Computed values

intermetallic AgAu (Pm-3m, no. 221), superlattice, 1/1 stacking by MACE-MPA-0 (machine-learned potential) -> average volume per atom 18.2 Å³ per atom